According to r²SCAN shifted to the HSE06 gap, barium orthoborate (C2/m, no. 12) has a direct optical absorption onset E_onset at 1 μm⁻¹ of 5.70 eV, a theoretical offset of the absorption onset above the band gap of 1.09 eV, a direct optical absorption onset E_onset at 10 μm⁻¹ of 6.74 eV, a direct absorption coefficient at 589 nm of 0.00 per μm and a theoretical maximum power conversion efficiency of a 0.5 μm thick solar cell from direct absorption of 0.0 %.
At the r²SCAN shifted to the HSE06 gap with spin–orbit coupling level, AcNpO5 (Immm) shows a direct optical absorption onset E_onset at 1 μm⁻¹ of 2.94 eV, a theoretical offset of the absorption onset above the band gap of 0.34 eV, a direct optical absorption onset E_onset at 10 μm⁻¹ of 3.85 eV, a direct absorption coefficient at 589 nm of 0.00 per μm and a theoretical maximum power conversion efficiency of a 0.5 μm thick solar cell from direct absorption of 5.0 %.
At the r²SCAN shifted to the HSE06 gap level, Mg2Fr3F7 (I4/mmm, no. 139) shows a direct optical absorption onset E_onset at 1 μm⁻¹ of 7.61 eV, a theoretical offset of the absorption onset above the band gap of 0.13 eV, a direct optical absorption onset E_onset at 10 μm⁻¹ of 8.83 eV, a direct absorption coefficient at 589 nm of 0.00 per μm and a theoretical maximum power conversion efficiency of a 0.5 μm thick solar cell from direct absorption of 0.0 %.
According to r²SCAN+rVV10 shifted to the HSE06 gap, CuPO3F·2H2O (P21/c, no. 14) has a direct optical absorption onset E_onset at 1 μm⁻¹ of 4.40 eV, a theoretical offset of the absorption onset above the band gap of 0.04 eV, a direct optical absorption onset E_onset at 10 μm⁻¹ of 4.46 eV, a direct absorption coefficient at 589 nm of 0.00 per μm and a theoretical maximum power conversion efficiency of a 0.5 μm thick solar cell from direct absorption of 0.0 %.
At the r²SCAN+rVV10 shifted to the HSE06 gap level, C12H22CdCl2N4S2 (P-1, no. 2) shows a direct optical absorption onset E_onset at 1 μm⁻¹ of 5.17 eV, a theoretical offset of the absorption onset above the band gap of 0.17 eV, a direct optical absorption onset E_onset at 10 μm⁻¹ of 5.40 eV, a direct absorption coefficient at 589 nm of 0.00 per μm and a theoretical maximum power conversion efficiency of a 0.5 μm thick solar cell from direct absorption of 0.0 %.
At the r²SCAN+rVV10 shifted to the HSE06 gap level, (C6H8N2)(C6I2F4) (P-1, no. 2) shows a direct optical absorption onset E_onset at 1 μm⁻¹ of 4.04 eV, a theoretical offset of the absorption onset above the band gap of 0.14 eV, a direct optical absorption onset E_onset at 10 μm⁻¹ of 4.59 eV, a direct absorption coefficient at 589 nm of 0.00 per μm and a theoretical maximum power conversion efficiency of a 0.5 μm thick solar cell from direct absorption of 0.0 %.
According to r²SCAN shifted to the HSE06 gap, Mg2PO4Cl (Pna21, no. 33) has a direct optical absorption onset E_onset at 1 μm⁻¹ of 7.12 eV, a theoretical offset of the absorption onset above the band gap of 0.26 eV, a direct optical absorption onset E_onset at 10 μm⁻¹ of 8.25 eV, a direct absorption coefficient at 589 nm of 0.00 per μm and a theoretical maximum power conversion efficiency of a 0.5 μm thick solar cell from direct absorption of 0.0 %.
At the r²SCAN shifted to the HSE06 gap level, molybdic anhydride (P-1, no. 2) shows a direct optical absorption onset E_onset at 1 μm⁻¹ of 3.40 eV, a theoretical offset of the absorption onset above the band gap of 0.49 eV, a direct optical absorption onset E_onset at 10 μm⁻¹ of 3.87 eV, a direct absorption coefficient at 589 nm of 0.00 per μm and a theoretical maximum power conversion efficiency of a 0.5 μm thick solar cell from direct absorption of 1.9 %.
According to r²SCAN+rVV10 shifted to the HSE06 gap, C14H16N8O4Pt (P-1, no. 2) has a direct optical absorption onset E_onset at 1 μm⁻¹ of 3.81 eV, a theoretical offset of the absorption onset above the band gap of 0.42 eV, a direct optical absorption onset E_onset at 10 μm⁻¹ of 4.33 eV, a direct absorption coefficient at 589 nm of 0.00 per μm and a theoretical maximum power conversion efficiency of a 0.5 μm thick solar cell from direct absorption of 0.4 %.
According to r²SCAN+rVV10 shifted to the HSE06 gap, C8H15NO6 (P21, no. 4) has a direct optical absorption onset E_onset at 1 μm⁻¹ of 6.48 eV, a theoretical offset of the absorption onset above the band gap of 0.11 eV, a direct optical absorption onset E_onset at 10 μm⁻¹ of 6.88 eV, a direct absorption coefficient at 589 nm of 0.00 per μm and a theoretical maximum power conversion efficiency of a 0.5 μm thick solar cell from direct absorption of 0.0 %.
According to r²SCAN+rVV10 shifted to the HSE06 gap, PbN2H6F2 (C2/m, no. 12) has a direct optical absorption onset E_onset at 1 μm⁻¹ of 4.79 eV, a theoretical offset of the absorption onset above the band gap of 0.48 eV, a direct optical absorption onset E_onset at 10 μm⁻¹ of 5.39 eV, a direct absorption coefficient at 589 nm of 0.00 per μm and a theoretical maximum power conversion efficiency of a 0.5 μm thick solar cell from direct absorption of 0.0 %.
At the r²SCAN+rVV10 shifted to the HSE06 gap level, C9H10NO9Sm (P-1) (remark: 4f levels left out) shows a direct optical absorption onset E_onset at 1 μm⁻¹ of 3.75 eV, a theoretical offset of the absorption onset above the band gap of 0.02 eV, a direct optical absorption onset E_onset at 10 μm⁻¹ of 3.75 eV, a direct absorption coefficient at 589 nm of 0.00 per μm and a theoretical maximum power conversion efficiency of a 0.5 μm thick solar cell from direct absorption of 0.4 %.
According to r²SCAN shifted to the HSE06 gap, Al4SiO8 (C2/m, no. 12) has a direct optical absorption onset E_onset at 1 μm⁻¹ of 7.43 eV, a theoretical offset of the absorption onset above the band gap of 0.80 eV, a direct optical absorption onset E_onset at 10 μm⁻¹ of 8.17 eV, a direct absorption coefficient at 589 nm of 0.00 per μm and a theoretical maximum power conversion efficiency of a 0.5 μm thick solar cell from direct absorption of 0.0 %.
According to r²SCAN+rVV10 shifted to the HSE06 gap, SnGeOF2 (C2/m, no. 12) has a direct optical absorption onset E_onset at 1 μm⁻¹ of 3.87 eV, a theoretical offset of the absorption onset above the band gap of 0.15 eV, a direct optical absorption onset E_onset at 10 μm⁻¹ of 4.38 eV, a direct absorption coefficient at 589 nm of 0.00 per μm and a theoretical maximum power conversion efficiency of a 0.5 μm thick solar cell from direct absorption of 0.1 %.
At the r²SCAN+rVV10 shifted to the HSE06 gap level, InPSeS3 (P1) shows a direct optical absorption onset E_onset at 1 μm⁻¹ of 3.38 eV, a theoretical offset of the absorption onset above the band gap of 0.29 eV, a direct optical absorption onset E_onset at 10 μm⁻¹ of 3.69 eV, a direct absorption coefficient at 589 nm of 0.00 per μm and a theoretical maximum power conversion efficiency of a 0.5 μm thick solar cell from direct absorption of 1.8 %.
At the r²SCAN shifted to the HSE06 gap level, Li6Br5Cl (C2/m, no. 12) shows a direct optical absorption onset E_onset at 1 μm⁻¹ of 6.34 eV, a theoretical offset of the absorption onset above the band gap of 0.06 eV, a direct optical absorption onset E_onset at 10 μm⁻¹ of 6.99 eV, a direct absorption coefficient at 589 nm of 0.00 per μm and a theoretical maximum power conversion efficiency of a 0.5 μm thick solar cell from direct absorption of 0.0 %.
According to r²SCAN shifted to the HSE06 gap, magnesium gallium sulfide (P-42m, no. 111) has a direct optical absorption onset E_onset at 1 μm⁻¹ of 3.35 eV, a theoretical offset of the absorption onset above the band gap of 0.10 eV, a direct optical absorption onset E_onset at 10 μm⁻¹ of 4.54 eV, a direct absorption coefficient at 589 nm of 0.00 per μm and a theoretical maximum power conversion efficiency of a 0.5 μm thick solar cell from direct absorption of 1.9 %.
According to r²SCAN+rVV10 shifted to the HSE06 gap, C6H5BF2O2 (P21/c) has a direct optical absorption onset E_onset at 1 μm⁻¹ of 4.58 eV, a theoretical offset of the absorption onset above the band gap of 0.00 eV, a direct optical absorption onset E_onset at 10 μm⁻¹ of 4.62 eV, a direct absorption coefficient at 589 nm of 0.00 per μm and a theoretical maximum power conversion efficiency of a 0.5 μm thick solar cell from direct absorption of 0.0 %.
At the r²SCAN+U+rVV10 shifted to the HSE06 gap level, FePbRbBr5 (C2/c, no. 15) shows a direct optical absorption onset E_onset at 1 μm⁻¹ of 3.62 eV, a theoretical offset of the absorption onset above the band gap of 0.28 eV, a direct optical absorption onset E_onset at 10 μm⁻¹ of 4.62 eV, a direct absorption coefficient at 589 nm of 0.00 per μm and a theoretical maximum power conversion efficiency of a 0.5 μm thick solar cell from direct absorption of 0.9 %.
At the r²SCAN+rVV10 shifted to the HSE06 gap level, TaF5 (Cc) shows a direct optical absorption onset E_onset at 1 μm⁻¹ of 8.00 eV, a theoretical offset of the absorption onset above the band gap of 0.09 eV, a direct optical absorption onset E_onset at 10 μm⁻¹ of 8.42 eV, a direct absorption coefficient at 589 nm of 0.00 per μm and a theoretical maximum power conversion efficiency of a 0.5 μm thick solar cell from direct absorption of 0.0 %.
At the r²SCAN+rVV10 shifted to the HSE06 gap level, platinum(IV) fluoride (P2/c, no. 13) shows a direct optical absorption onset E_onset at 1 μm⁻¹ of 3.79 eV, a theoretical offset of the absorption onset above the band gap of 0.21 eV, a direct optical absorption onset E_onset at 10 μm⁻¹ of 4.34 eV, a direct absorption coefficient at 589 nm of 0.00 per μm and a theoretical maximum power conversion efficiency of a 0.5 μm thick solar cell from direct absorption of 0.3 %.
According to r²SCAN+rVV10 shifted to the HSE06 gap, C2H7N3S (P21/c) has a direct optical absorption onset E_onset at 1 μm⁻¹ of 5.00 eV, a theoretical offset of the absorption onset above the band gap of 0.03 eV, a direct optical absorption onset E_onset at 10 μm⁻¹ of 5.22 eV, a direct absorption coefficient at 589 nm of 0.00 per μm and a theoretical maximum power conversion efficiency of a 0.5 μm thick solar cell from direct absorption of 0.0 %.
At the r²SCAN shifted to the HSE06 gap level, K3NaBe2F8 (P-3m1) shows a direct optical absorption onset E_onset at 1 μm⁻¹ of 9.46 eV, a theoretical offset of the absorption onset above the band gap of 0.19 eV, a direct optical absorption onset E_onset at 10 μm⁻¹ of 10.31 eV, a direct absorption coefficient at 589 nm of 0.00 per μm and a theoretical maximum power conversion efficiency of a 0.5 μm thick solar cell from direct absorption of 0.0 %.
At the r²SCAN shifted to the HSE06 gap level, GaCsGeO4 (P63, no. 173) shows a direct optical absorption onset E_onset at 1 μm⁻¹ of 5.67 eV, a theoretical offset of the absorption onset above the band gap of 0.49 eV, a direct optical absorption onset E_onset at 10 μm⁻¹ of 6.09 eV, a direct absorption coefficient at 589 nm of 0.00 per μm and a theoretical maximum power conversion efficiency of a 0.5 μm thick solar cell from direct absorption of 0.0 %.